Computed values

Within rev-vdW-DF2//r²SCAN+rVV10, the etch step (*Si)2(*SiH)Si(OH) + H2O(g) + NH3(g) → (*Si)(*SiH)Si(OH)2 + *SiH + NH3(g) (H2O breaking the Si-Si back bond, with NH3 as the proton's relay) on H-terminated Si(100)-(2×1) (one H per dimer atom) (cell area 1.18 nm²) (remark: r2SCAN+rVV10 missed its lab check on barriers; a higher saddle may lie on the way; the saddle covers only a later part of the step) is found to have an activation barrier (from the adsorbed state) of 1.42 eV and a transition-state energy (relative to the separated reactants) of 0.38 eV. The reaction Si2H6(g) → SiH3* + SiH3* (dissociative adsorption; SiH3 goes to the C atom and SiH3 to the Si atom) at an atom of a step's edge and a top atom bonded to it (bare Si and bare C) on otherwise hydrogen-covered (000-1) face of 4H-SiC with bilayer steps (2.62 nm² supercell) was studied in r²SCAN+rVV10 (remark: this method missed its lab check on barriers), where its activation barrier (from the adsorbed state) equals 0.04 eV, its transition-state energy (relative to the separated reactants) equals -0.55 eV and its overall barrier (largest rise from any state to a later one) equals 0.04 eV. The reaction SiH2Cl2(g) → SiH2Cl* + Cl* (dissociative adsorption; SiH2Cl goes to the P atom and Cl to the Si atom) at the two atoms of one dimer (bare Si and bare P) on otherwise hydrogen-covered silicon (001)-(2×1) surface (2.36 nm² supercell) was studied in r²SCAN+rVV10 (remark: this method missed its lab check on barriers; a barrierless path may exist), where its activation barrier (from the adsorbed state) equals 1.04 eV, its transition-state energy (relative to the separated reactants) equals 0.70 eV, its reverse barrier equals 1.40 eV and its overall barrier (largest rise from any state to a later one) equals 1.04 eV. Within r²SCAN+rVV10, the reaction O-H* + HfCp2Me2 → O-Hf(C5H5)2Me* + CH4 (HfCp2Me2 = bis(cyclopentadienyl)dimethylhafnium) on β-Si3N4(0001) with 6.0 OH and 6.0 NH per nm² (1.50 nm² cell) (remark: this method missed its lab check on barriers; the slab has a lower form) is found to have an activation barrier (from the adsorbed state) of 0.45 eV and a transition-state energy (relative to the separated reactants) of -0.25 eV. Within rev-vdW-DF2//r²SCAN+rVV10, the reaction SiH2CH3* + H* → SiH2* + CH4(g) (elimination from an adsorbed fragment; the group's CH3 leaves with the other site's H) at two bonded surface atoms (Ge-SiH2CH3 and Ge-H) on otherwise hydrogen-terminated Si(110) surface (cell area 1.25 nm²) (remark: not checked against measurements) is found to have an activation barrier (from the start of the path) of 2.37 eV. Within rev-vdW-DF2//r²SCAN+rVV10, the etch step (*O)4Si + HF(g) → (*O)3SiF + *OH (HF breaking the Si-O back bond) on bare α-quartz SiO2(0001), closed by siloxane bridges (1.44 nm² supercell) (remark: r2SCAN+rVV10 missed its lab check on barriers; a higher saddle may lie on the way) is found to have an activation barrier (from the adsorbed state) of 1.78 eV, a transition-state energy (relative to the separated reactants) of 1.56 eV and a reverse barrier (from an intermediate) of 0.52 eV. Within r²SCAN on r²SCAN+rVV10 geometries, the reaction Zr-O + H2O → Zr-OH + H-O of one molecule with one Zr-O bond in amorphous Zr2Al2O7 (at one 2.06 Å bond picked as typical, with the attacked Zr bonded to 8 O, and the leaving O to 3 Zr at angles of 111° and 121° to the bond) (remark: barely checked against measurements; a learned potential made the glass; other bonds change too; probably about 0.2 eV too low, to judge by coupled cluster on molecules; the search is unsure in glasses with a metal; the highest of 2 saddles; includes the molecule's move from another atom, where it may react more easily; the attacked bond doesn't fully break; a higher saddle may lie on the way) is found to have an activation barrier (from the molecule's lowest state beside the bond) of 1.23 eV. Within HSE06-D3(BJ)//r²SCAN+rVV10, the etch step (*NH)2(*O)Si(OH) + HF(g) → (*NH)2SiF(OH) + *OH (HF breaking the Si-O back bond, with a neighbouring group of the surface as the proton's relay) on amorphous Si2N2O terminated with 1.7 NH2, 3.4 OH and 3.4 NH groups per nm² (Si site with initial bond lengths Si-O 1.62, 1.66 Å and Si-N 1.70, 1.73 Å, breaking the 1.66 Å bond, 1.18 nm² cell) (remark: r2SCAN+rVV10 missed its lab check on barriers; a higher saddle may lie on the way; its edge-sharing tetrahedra may be unusually reactive; one patch of a glass that a learned potential made; one site of one small amorphous model; the saddle covers only a later part of the step; the surface is metastable, as it has a lower form) is found to have an activation barrier (from the adsorbed state) of 2.43 eV and a transition-state energy (relative to the separated reactants) of 1.96 eV. The reaction O-AlMe2* + O → O-AlMe(CH2)* + OH (hydrogen abstraction by a radical; following O-H* + AlMe3 → O-AlMe2* + CH4; the grafted Al is bonded to one O and one OH of the surface) on hydroxyl-covered α-Al2O3(0001) surface bearing 15.3 bridging OH groups nm⁻² (1.37 nm² supercell) was studied in r²SCAN+rVV10 (remark: not checked against measurements; no saddle was found), where its activation barrier (from the start of the path) equals 0.00 eV and its overall barrier (largest rise from any state to a later one, desorption included) equals 0.52 eV. The reaction Cl* + H* → HCl(g) (recombinative desorption) at the two atoms of one dimer (Ge-Cl and Ge-H) on otherwise clean Ge(001)-2×1 under −3.0% in-plane strain (2.41 nm² supercell) was studied in HSE06-D3(BJ)//r²SCAN+rVV10 (remark: r2SCAN+rVV10 missed its lab check on barriers), where its activation barrier equals 1.65 eV, its reverse barrier (from the adsorbed products) equals 0.12 eV and its overall barrier (largest rise from any state to a later one, desorption included) equals 1.87 eV. Within ωB97M-V//r²SCAN+rVV10, the reaction O-ZnEt* + H2O → O-Zn(OH)* + C2H6 (co-reactant's ligand exchange; following O-H* + ZnEt2 → O-ZnEt* + C2H6; the grafted Zn is bonded to one O and two OH of the surface) on OH-terminated β-Ga2O3(010) with 5.8 terminal OH/nm² plus 5.8 bridging OH/nm² (1.37 nm² supercell) (remark: r2SCAN+rVV10 missed its lab check on barriers; the barrier may be largely the molecule's release from another site) is found to have an activation barrier (from the adsorbed state) of 0.65 eV, a transition-state energy (relative to the separated reactants) of -0.13 eV and a reverse barrier (from the adsorbed products) of 1.24 eV. Within r²SCAN+rVV10, the reaction MoCl5 → MoCl4* + Cl* (dissociative adsorption) on clean Au(111) (1.16 nm² supercell) (remark: this method missed its lab check on barriers) is found to have an activation barrier (from the adsorbed state) of 0.37 eV, a transition-state energy (relative to the separated reactants) of -1.54 eV, a reverse barrier of 0.06 eV and an overall barrier (largest rise from any state to a later one) of 0.37 eV. Within r²SCAN+rVV10, the reaction N-H* + Mo(NtBu)2(NMe2)2 → N-Mo(NtBu)(NHtBu)(NMe2)2* (Mo(NtBu)2(NMe2)2 = bis(tert-butylimido)bis(dimethylamido)molybdenum) on AlN(0001), with NH2 on three in four of the top Al atoms and NH3 on the rest (1.00 nm² cell) (remark: this method missed its lab check on barriers; a lower path may exist; crowded by its periodic images; the polar slab has an unscreened field; the saddle may be that of another motion) is found to have an activation barrier (from the adsorbed state) of 2.01 eV and a transition-state energy (relative to the separated reactants) of 1.04 eV. Within HSE06-D3(BJ)//r²SCAN+rVV10, the ligand transfer F* + Zn(CH3)2 → CH3* + ZnF(CH3), which hands CH3 to a top Zn atom (originally bonded to 4 F and 1 O) on fluorinated ZnO(10-10) in the wurtzite structure, 11.9×10¹⁴ F/cm² (1.34 nm² supercell) (remark: r2SCAN+rVV10 missed its lab check on barriers; other bonds change too; the surface is metastable, as it has a lower form) is found to have an activation barrier (from an intermediate) of 0.44 eV, a transition-state energy (relative to the separated reactants) of -0.30 eV, a reverse barrier (from an intermediate) of 0.71 eV and an overall barrier (largest rise from any state to a later one, desorption included) of 1.47 eV. The reaction MoCl5 → MoCl4* + Cl* at a full inhibitor layer of butanal (bound by butanal → C4H7O* + ½ H2; 5.6 per nm²), less one molecule per cell, on clean TiN (100) facet (surface cell area 1.78 nm²) was studied in rev-vdW-DF2//r²SCAN+rVV10 (remark: not checked against measurements; from a constrained structure, not a true saddle; its electronic state is in doubt; the adsorbed precursor is ionized, so this holds only at about one per cell), where its activation barrier (from the adsorbed state) equals 0.66 eV. Within ωB97M-V//r²SCAN+rVV10, the reaction HfCl4 → HfCl3* + Cl* (dissociative adsorption) on GaAs(110) surface without adsorbates (1.35 nm² supercell) (remark: r2SCAN+rVV10 missed its lab check on barriers) is found to have an activation barrier (from the adsorbed state) of 0.47 eV, a transition-state energy (relative to the separated reactants) of -0.81 eV, a reverse barrier (from an intermediate) of 0.35 eV and an overall barrier (largest rise from any state to a later one) of 0.47 eV.